Relaxed structures from a DFT study of interstitial H at the As core of the Frank partial of vacancy type in GaAs (F-43m)

They can include metastable forms and reference structures, such as a clean host or a free molecule. Learned potentials proposed many of the starting structures, and made any amorphous part.

The defect in the dipole's cell (As308Ga308H, net moment 1 μB), relaxed in r2SCAN:
617
Lattice="21.3215 -21.2769 -1.8854 20.0624 21.2769 1.9412 0 0 16.0337" pbc="T T T"
As 24.012 -11.878 0.049
Ga 26.347 -11.06 0.017
As 26.316 -8.592 0.036
Ga 28.544 -7.578 0.022
Ga 7.854 -6.678 0.042
As 28.504 -5.173 0.035
As 14.848 -4.982 0.048
Ga 24.015 -4.547 0.044
As 7.894 -4.215 0.031
Ga 30.548 -3.849 0.048
Ga 10.26 -3.693 -0.047
Ga 3.345 -2.985 0.033
As 24.095 -2.111 0.038
Ga 29.528 -1.675 0.042
Ga 26.355 -1.215 0.024
As 3.485 -0.504 0.049
As 19.117 -18.335 0.092
Ga 21.507 -17.576 0.093
As 21.617 -15.114 0.07
Ga 23.987 -14.343 0.051
Ga 16.96 -14.102 0.077
As 17.017 -11.638 0.069
Ga 19.365 -10.952 0.065
Ga 12.434 -10.421 0.077
As 19.391 -8.5 0.06
As 12.45 -7.969 0.086
Ga 21.717 -7.759 0.054
Ga 14.82 -7.413 0.053
As 33.069 -7.389 0.053
Ga 35.278 -6.222 0.065
As 21.713 -5.311 0.051
Ga 17.192 -4.341 0.058
As 35.281 -3.701 0.059
Ga 37.642 -2.833 0.061
As 17.24 -1.918 0.073
Ga 19.555 -1.175 0.059
Ga 12.644 -0.798 0.063
As 37.713 -0.339 0.051
Ga 10.919 3.246 0.307
As 12.674 1.528 0.837
Ga 9.534 7.638 1.931
As 14.029 7.693 1.933
As 9.537 10.109 1.908
Ga 11.693 11.402 1.946
Ga 27.505 -14.303 2.038
As 27.511 -11.791 2.049
Ga 29.699 -10.558 2.045
Ga 25.173 -7.776 2.044
As 25.157 -5.32 2.046
Ga 27.406 -4.364 2.04
As 4.486 -3.87 2.036
Ga 6.87 -3.229 2.048
As 27.714 -1.933 2.04
Ga 22.988 -1.251 2.046
As 34.067 -0.284 2.044
Ga 4.801 0.294 2.022
Ga 31.871 1.006 2.032
As 22.973 1.177 2.039
Ga 25.281 1.957 2.031
Ga 18.504 2.104 2.041
As 4.989 2.797 2.007
As 32.157 3.485 2.022
Ga 7.41 3.557 2.025
Ga 34.544 4.037 2.025
As 25.283 4.362 2.02
As 18.479 4.533 2.016
Ga 27.633 4.923 2.019
Ga 20.781 5.303 2.011
As 7.447 6.152 1.955
As 34.662 6.521 2.013
As 27.719 7.354 2.005
As 20.828 7.74 1.993
Ga 30.101 7.853 2.008
Ga 23.145 8.471 1.997
Ga 16.287 8.591 1.975
As 30.126 10.307 1.999
As 23.177 10.912 1.984
As 16.307 11.042 1.963
Ga 25.518 11.583 1.989
Ga 18.609 11.867 1.974
As 25.551 14.026 1.978
As 18.635 14.326 1.961
Ga 20.972 15.096 1.97
As 21.038 17.556 1.961
As 22.693 -18.407 2.101
Ga 17.947 -17.484 2.094
As 25.152 -15.151 2.066
As 18.083 -15.007 2.08
Ga 20.449 -14.276 2.075
As 20.505 -11.813 2.068
As 13.557 -11.344 2.071
Ga 22.848 -11.052 2.056
Ga 15.912 -10.726 2.074
As 22.859 -8.591 2.056
As 15.932 -8.276 2.072
As 29.761 -8.099 2.053
As 8.956 -7.592 2.054
Ga 18.28 -7.63 2.066
Ga 11.307 -6.995 2.061
Ga 31.893 -6.729 2.06
As 18.297 -5.19 2.065
As 11.319 -4.512 2.062
Ga 20.612 -4.459 2.058
Ga 13.732 -4.168 2.061
As 31.883 -4.223 2.056
Ga 34.056 -2.904 2.057
As 20.68 -2.02 2.055
As 13.706 -1.773 2.067
Ga 16.074 -1.083 2.055
As 7.133 -0.736 2.052
Ga 38.954 0.464 2.054
As 16.23 1.317 2.06
Ga 13.82 5.273 2.075
As 11.404 4.702 2.294
As 12.69 1.514 3.337
As 10.844 6.939 3.821
Ga 12.844 8.345 3.936
As 19.969 20.879 3.949
As 12.454 -7.953 4.042
Ga 3.347 -2.971 4.03
As 17.232 -1.903 4.049
Ga 29.526 -1.676 4.023
Ga 19.548 -1.165 4.044
As 3.494 -0.486 4.003
Ga 1.161 0.398 3.997
As 30.531 0.514 4.041
Ga 35.361 0.531 4.04
As 26.382 1.16 4.047
Ga 21.839 2.019 4.04
Ga 15.009 2.151 3.974
As 35.624 3.059 4.033
Ga 3.765 3.649 3.991
As 28.727 4.12 4.043
As 15.088 4.547 4.016
As 21.882 4.453 4.023
Ga 31.118 4.48 4.039
Ga 24.194 5.191 4.036
Ga 17.37 5.362 4.019
As 31.214 6.935 4.018
Ga 33.582 7.475 4.021
As 24.259 7.618 4.001
As 17.418 7.793 3.985
Ga 26.603 8.264 3.988
Ga 19.718 8.586 3.998
As 26.638 10.696 3.987
As 12.9 10.775 3.951
As 19.744 11.033 3.982
Ga 29.014 11.228 4
Ga 15.136 11.808 3.964
Ga 22.069 11.786 3.987
As 22.111 14.24 3.976
As 15.153 14.283 3.954
Ga 24.463 14.94 3.986
Ga 17.47 15.145 3.962
As 17.504 17.612 3.953
Ga 19.871 18.403 3.96
As 19.117 -18.337 4.102
Ga 21.506 -17.58 4.105
As 21.603 -15.118 4.086
Ga 23.963 -14.345 4.076
Ga 16.963 -14.107 4.084
As 23.988 -11.88 4.071
As 17.021 -11.643 4.076
Ga 19.372 -10.954 4.076
Ga 26.307 -11.048 4.058
Ga 12.442 -10.407 4.059
As 26.301 -8.583 4.058
As 19.394 -8.503 4.07
Ga 21.721 -7.763 4.064
Ga 28.52 -7.555 4.056
Ga 14.82 -7.39 4.083
As 33.072 -7.415 4.063
Ga 7.858 -6.667 4.062
Ga 35.277 -6.235 4.069
As 21.715 -5.315 4.062
As 28.493 -5.157 4.054
As 14.841 -4.952 4.092
Ga 24.018 -4.554 4.055
Ga 17.187 -4.327 4.067
As 7.898 -4.198 4.069
Ga 30.546 -3.85 4.058
As 35.28 -3.711 4.058
Ga 37.638 -2.837 4.068
As 24.093 -2.116 4.055
Ga 26.352 -1.22 4.051
Ga 12.682 -0.798 4.087
As 37.71 -0.341 4.056
Ga 8.237 0.094 4.141
As 19.535 1.268 4.074
As 8.548 2.595 4.054
Ga 10.263 -3.665 4.165
Ga 10.998 3.212 4.154
As 10.34 -1.241 4.798
Ga 28.601 1.831 4.8
Ga 9.538 7.477 5.817
As 7.372 6.172 5.926
As 13.986 7.561 5.94
As 9.572 9.996 5.902
Ga 11.684 11.371 5.949
Ga 29.714 -10.603 6.032
As 29.773 -8.131 6.046
As 4.466 -3.862 6.04
Ga 4.664 0.334 6.027
Ga 31.93 0.884 6.041
As 22.924 1.169 6.043
Ga 25.203 1.919 6.037
As 4.955 2.818 5.999
As 32.155 3.421 6.031
Ga 7.371 3.618 6.016
Ga 34.531 4.028 6.036
As 25.317 4.346 6.025
As 18.467 4.547 6.041
Ga 13.87 5.113 6.04
Ga 27.654 5.059 6.023
Ga 20.776 5.294 6.028
As 34.663 6.513 6.027
As 27.706 7.454 6.012
As 20.842 7.735 5.997
Ga 30.105 7.874 6.015
Ga 16.241 8.535 5.985
Ga 23.156 8.476 6.003
As 30.136 10.324 6.007
As 23.185 10.916 5.992
As 16.284 10.998 5.969
Ga 25.53 11.569 5.999
Ga 18.59 11.85 5.981
As 25.56 14.02 5.992
As 18.626 14.313 5.969
Ga 20.967 15.093 5.976
As 21.038 17.556 5.965
As 22.696 -18.407 6.116
Ga 17.947 -17.482 6.104
As 25.148 -15.152 6.088
As 18.083 -15.006 6.094
Ga 20.45 -14.276 6.095
Ga 27.5 -14.309 6.06
As 20.505 -11.813 6.085
As 27.51 -11.8 6.064
As 13.548 -11.322 6.076
Ga 22.847 -11.051 6.084
Ga 15.912 -10.739 6.079
As 22.858 -8.591 6.073
As 15.935 -8.294 6.075
Ga 25.171 -7.776 6.071
As 8.977 -7.595 6.061
Ga 18.278 -7.629 6.073
Ga 11.361 -7.109 6.072
Ga 31.893 -6.738 6.063
As 25.157 -5.319 6.064
As 18.29 -5.19 6.07
As 11.407 -4.679 6.073
Ga 20.605 -4.461 6.063
Ga 27.405 -4.36 6.063
As 31.885 -4.227 6.06
Ga 13.736 -4.011 6.084
Ga 6.831 -3.186 6.061
Ga 34.07 -2.924 6.063
As 20.646 -2.023 6.06
As 27.729 -1.931 6.053
As 13.84 -1.558 6.107
Ga 22.96 -1.26 6.053
Ga 16.188 -1.02 6.064
As 6.918 -0.654 6.077
As 34.126 -0.316 6.052
Ga 38.961 0.46 6.061
As 16.016 1.385 6.091
Ga 18.357 2.122 6.057
As 12.087 3.451 6.314
As 10.374 -1.203 7.325
Ga 28.601 1.834 7.273
As 10.684 6.918 7.848
Ga 8.33 0.199 7.947
Ga 12.825 8.237 7.94
As 12.876 10.699 7.947
As 7.914 -4.193 8.04
Ga 10.273 -3.634 7.973
Ga 3.35 -2.965 8.044
Ga 26.349 -1.213 8.043
Ga 1.16 0.398 8.034
As 30.528 0.517 8.04
As 26.381 1.166 8.032
As 19.539 1.267 8.034
Ga 21.841 2.02 8.046
As 8.587 2.816 8.025
As 35.625 3.056 8.04
Ga 3.771 3.65 8.004
As 28.725 4.128 8.011
As 21.887 4.454 8.034
Ga 31.119 4.481 8.018
Ga 24.198 5.191 8.013
As 31.214 6.936 8.018
Ga 33.578 7.49 8.024
As 24.26 7.619 8.012
As 17.437 7.792 7.984
Ga 26.604 8.263 8.033
Ga 19.732 8.589 7.993
As 26.639 10.694 8.013
As 19.748 11.035 7.984
Ga 29.013 11.229 8.011
Ga 15.112 11.778 7.964
Ga 22.072 11.789 7.992
As 22.11 14.243 7.982
As 15.143 14.264 7.961
Ga 24.459 14.945 7.987
Ga 17.463 15.137 7.969
As 17.503 17.609 7.96
Ga 19.875 18.405 7.967
As 19.993 20.882 7.957
As 19.117 -18.334 8.11
Ga 21.506 -17.575 8.115
As 21.618 -15.114 8.104
Ga 23.987 -14.343 8.108
Ga 16.962 -14.103 8.096
As 24.01 -11.879 8.092
As 17.019 -11.639 8.088
Ga 26.344 -11.064 8.1
Ga 19.367 -10.951 8.086
Ga 12.436 -10.416 8.091
As 26.315 -8.596 8.076
As 19.392 -8.499 8.079
As 12.452 -7.961 8.1
Ga 21.716 -7.758 8.076
Ga 28.544 -7.585 8.067
Ga 14.818 -7.396 8.067
As 33.072 -7.422 8.065
Ga 7.866 -6.662 8.056
Ga 35.274 -6.239 8.077
As 21.711 -5.31 8.069
As 28.505 -5.178 8.059
As 14.844 -4.96 8.06
Ga 24.013 -4.547 8.064
Ga 17.187 -4.321 8.073
Ga 30.545 -3.848 8.061
As 35.28 -3.713 8.073
Ga 37.638 -2.839 8.076
As 24.091 -2.11 8.056
As 17.226 -1.897 8.089
Ga 29.525 -1.674 8.053
Ga 19.544 -1.166 8.075
Ga 12.688 -0.596 8.085
As 3.495 -0.479 8.053
As 37.711 -0.343 8.067
Ga 35.362 0.53 8.063
Ga 10.702 4.406 8.081
As 15.092 4.54 8.082
Ga 17.368 5.363 8.063
Ga 14.928 2.137 8.201
As 12.573 1.739 8.854
Ga 9.455 7.59 9.818
Ga 11.695 11.36 9.948
As 4.499 -3.854 10.043
Ga 6.886 -3.197 10.038
As 7.164 -0.687 10.015
Ga 4.81 0.3 10.032
Ga 31.872 1.006 10.048
Ga 25.278 1.959 10.047
As 4.969 2.801 10.022
As 32.157 3.485 10.038
Ga 7.371 3.583 10.014
Ga 34.545 4.037 10.041
As 25.281 4.364 10.036
Ga 27.632 4.924 10.035
Ga 20.792 5.306 10.043
As 7.376 6.161 9.957
As 34.663 6.52 10.03
As 27.72 7.355 10.022
As 14.074 7.686 9.953
As 20.838 7.744 10.007
Ga 30.102 7.854 10.024
Ga 23.153 8.477 10.013
Ga 16.323 8.605 9.978
As 9.539 10.053 9.951
As 30.129 10.308 10.015
As 23.186 10.919 10
As 16.308 11.046 9.973
Ga 25.526 11.592 10.005
Ga 18.613 11.873 9.984
As 25.563 14.038 9.993
As 18.638 14.33 9.976
Ga 20.976 15.104 9.984
As 21.043 17.564 9.976
As 22.696 -18.409 10.121
Ga 17.948 -17.484 10.113
As 25.193 -15.16 10.116
As 18.082 -15.008 10.101
Ga 20.448 -14.277 10.103
Ga 27.572 -14.33 10.105
As 20.502 -11.813 10.091
As 27.568 -11.814 10.108
As 13.557 -11.343 10.084
Ga 22.844 -11.05 10.089
Ga 15.91 -10.723 10.088
As 22.858 -8.589 10.079
As 15.931 -8.272 10.082
As 29.785 -8.139 10.068
Ga 25.172 -7.773 10.076
As 8.96 -7.589 10.066
Ga 18.277 -7.624 10.081
Ga 11.31 -6.986 10.073
Ga 31.889 -6.731 10.065
As 25.156 -5.317 10.067
As 18.293 -5.184 10.077
As 11.323 -4.503 10.071
Ga 20.608 -4.454 10.073
Ga 27.405 -4.361 10.058
As 31.885 -4.223 10.06
Ga 13.73 -4.129 10.067
Ga 34.056 -2.904 10.067
As 20.675 -2.015 10.068
As 27.713 -1.93 10.053
As 13.693 -1.732 10.063
Ga 22.983 -1.247 10.062
Ga 16.065 -1.065 10.085
As 34.068 -0.283 10.059
Ga 38.954 0.465 10.068
As 22.969 1.181 10.053
As 16.232 1.333 10.082
Ga 18.503 2.105 10.064
As 18.493 4.535 10.061
Ga 13.976 5.288 10.101
Ga 29.802 -10.616 10.17
As 11.567 4.752 10.466
As 12.749 1.462 11.391
As 10.869 6.857 11.652
Ga 12.888 8.339 11.942
Ga 3.346 -2.982 12.038
Ga 29.529 -1.677 12.035
As 3.489 -0.502 12.002
Ga 1.162 0.396 12.009
Ga 15.027 2.141 12.019
As 8.542 2.535 12.022
Ga 3.771 3.638 12.02
As 21.89 4.454 12.05
As 31.214 6.935 12.034
Ga 33.581 7.476 12.036
As 24.261 7.62 12.019
As 17.432 7.795 11.998
Ga 26.604 8.267 12.005
Ga 19.731 8.589 12.011
As 26.64 10.699 12.003
As 12.885 10.776 11.974
As 19.748 11.038 11.994
Ga 29.017 11.231 12.015
Ga 15.129 11.799 11.973
Ga 22.073 11.792 12
As 22.118 14.248 11.99
As 15.153 14.277 11.968
Ga 24.471 14.951 11.997
Ga 17.469 15.142 11.977
As 17.503 17.611 11.968
Ga 19.87 18.403 11.974
As 19.968 20.879 11.964
As 19.12 -18.335 12.121
Ga 21.511 -17.582 12.126
As 21.616 -15.119 12.108
Ga 23.983 -14.349 12.105
Ga 16.957 -14.107 12.1
As 24.001 -11.883 12.092
As 17.015 -11.643 12.091
Ga 26.329 -11.065 12.085
Ga 19.364 -10.952 12.092
Ga 12.441 -10.409 12.073
As 26.314 -8.594 12.076
As 19.39 -8.5 12.084
As 12.453 -7.957 12.053
Ga 21.715 -7.758 12.081
Ga 28.537 -7.562 12.062
Ga 14.818 -7.39 12.092
As 33.086 -7.362 12.067
Ga 7.854 -6.673 12.069
Ga 35.288 -6.21 12.079
As 21.713 -5.311 12.076
As 28.497 -5.162 12.063
As 14.84 -4.954 12.09
Ga 24.015 -4.546 12.07
Ga 17.187 -4.33 12.083
As 7.893 -4.206 12.064
Ga 30.549 -3.852 12.066
As 35.286 -3.694 12.071
Ga 37.643 -2.828 12.082
As 24.094 -2.11 12.068
As 17.233 -1.907 12.066
Ga 19.549 -1.167 12.064
Ga 26.355 -1.217 12.066
Ga 12.676 -0.83 12.123
As 37.714 -0.335 12.072
Ga 8.228 0.047 12.142
As 30.532 0.514 12.057
Ga 35.362 0.532 12.055
As 26.383 1.162 12.061
As 19.544 1.265 12.091
Ga 21.846 2.02 12.06
Ga 11.013 3.022 12.125
As 35.624 3.059 12.05
As 28.728 4.121 12.058
As 15.084 4.537 12.111
Ga 31.119 4.48 12.054
Ga 24.201 5.193 12.058
Ga 17.374 5.361 12.066
Ga 10.26 -3.692 12.176
As 10.332 -1.276 12.818
Ga 28.603 1.832 12.815
Ga 29.819 -10.614 13.935
Ga 9.954 6.193 13.86
As 9.777 9.859 13.922
Ga 4.635 0.276 14.043
As 4.942 2.741 14.021
As 32.154 3.421 14.047
Ga 7.358 3.451 14.024
As 25.324 4.346 14.044
Ga 27.659 5.06 14.04
As 7.459 5.945 13.962
As 34.659 6.513 14.043
As 27.706 7.454 14.029
As 14.013 7.635 13.972
As 20.839 7.735 14.018
Ga 30.105 7.874 14.032
Ga 23.154 8.475 14.022
Ga 16.279 8.569 13.992
As 30.135 10.324 14.023
As 23.181 10.914 14.008
As 16.291 11.026 13.986
Ga 11.63 11.446 13.951
Ga 25.526 11.567 14.013
Ga 18.599 11.859 13.993
As 25.556 14.017 14.006
As 18.63 14.321 13.985
Ga 20.969 15.094 13.99
As 21.038 17.555 13.979
As 22.708 -18.408 14.134
Ga 17.946 -17.482 14.12
As 25.212 -15.161 14.09
As 18.079 -15.005 14.107
Ga 20.444 -14.276 14.105
Ga 27.606 -14.344 14.08
As 20.5 -11.812 14.096
As 27.585 -11.821 14.054
As 13.545 -11.323 14.093
Ga 22.841 -11.047 14.089
Ga 15.908 -10.739 14.094
As 22.858 -8.587 14.084
As 15.932 -8.295 14.087
As 29.788 -8.135 14.051
Ga 25.172 -7.769 14.073
As 8.969 -7.6 14.075
Ga 18.276 -7.633 14.089
Ga 11.357 -7.132 14.086
Ga 31.889 -6.724 14.071
As 25.157 -5.313 14.074
As 18.291 -5.196 14.085
As 11.406 -4.708 14.084
Ga 20.606 -4.463 14.08
Ga 27.408 -4.358 14.069
As 31.884 -4.213 14.077
Ga 13.742 -4.059 14.096
As 4.448 -3.885 14.055
Ga 6.815 -3.236 14.063
Ga 34.071 -2.918 14.079
As 20.652 -2.027 14.076
As 27.735 -1.93 14.065
As 13.848 -1.614 14.117
Ga 22.965 -1.26 14.07
Ga 16.194 -1.049 14.092
As 6.885 -0.725 14.06
As 34.128 -0.312 14.069
Ga 38.965 0.463 14.078
Ga 31.931 0.885 14.058
As 22.929 1.168 14.061
As 16.043 1.359 14.109
Ga 25.208 1.919 14.055
Ga 18.381 2.114 14.08
Ga 34.53 4.028 14.052
As 18.47 4.54 14.075
Ga 13.816 5.208 14.084
Ga 20.781 5.295 14.054
As 11.494 4.234 14.172
As 10.322 -1.273 15.342
Ga 28.602 1.834 15.289
As 10.796 7.33 15.871
Ga 12.944 8.509 15.947
Ga 8.22 0.045 15.987
Ga 3.792 3.638 16.023
As 28.727 4.127 16.028
Ga 31.12 4.481 16.035
Ga 24.204 5.19 16.031
As 31.213 6.937 16.035
Ga 33.576 7.49 16.041
As 24.257 7.617 16.03
As 17.416 7.79 16.009
Ga 19.718 8.58 16.014
As 26.634 10.691 16.029
As 12.918 10.9 15.953
As 19.738 11.028 16.002
Ga 29.007 11.225 16.026
Ga 22.062 11.779 16.01
Ga 15.164 11.856 15.991
As 22.099 14.232 15.999
As 15.167 14.32 15.978
Ga 24.447 14.928 16.004
Ga 17.483 15.164 15.987
As 17.514 17.628 15.977
Ga 19.884 18.412 15.984
As 19.999 20.887 15.973
Ga 1.162 0.397 16.053
As 30.529 0.517 16.056
Ga 35.363 0.531 16.081
As 26.385 1.164 16.05
As 19.55 1.257 16.056
Ga 21.851 2.016 16.066
As 8.516 2.54 16.067
As 35.624 3.057 16.057
As 21.896 4.449 16.051
As 15.003 4.548 16.1
Ga 17.317 5.359 16.064
Ga 26.601 8.261 16.05
Ga 14.995 2.153 16.194
H 11.503 6.079 16.374
